{"compound": "CuCaAs", "space_group": "P-6m2", "method": "DFT-LDA", "DOS within ~0.4 eV of EF [states/eV per atom]": 0.239}